Calculations on Ca4Mg(001) surface in P-421c (film thickness 15.4 Å) with hybrid DFT (HSE06) (remark: doubtful) yield an electronic density of states near the Fermi level (within about 0.2 eV) of 0.867 states/eV per atom.
With DFT (r2SCAN), we obtain for the (110) surface of Pd3CuGa2 in P4/mmm (8.8 Å film) an electronic density of states near the Fermi level (within about 0.2 eV) of 0.372 states/eV per atom.
Calculations on Y4ScS4(101) surface in I4/m (film thickness 9.1 Å) with r2SCAN+SOC yield an electronic density of states near the Fermi level (within about 0.2 eV) of 0.641 states/eV per atom.
With DFT (LDA), we obtain for Ta3Ru2Al in P4/mmm an electronic density of states near the Fermi level (within about 0.2 eV) of 0.710 states/eV per atom.